DFT results

intermetallic YPt2Al (Fm-3m) was studied in r2SCAN, where its formation energy from the elements equals -1.04 eV per atom.